First-principles data

Task: estimate the r2SCAN meta-GGA result for nickel trialuminide (NiAl3) (Pnma) (cementite-type structure, axes c < a < b, in shear on (010) along [001], other stresses relaxed).
Answer: modulus of rigidity at low strain 91 GPa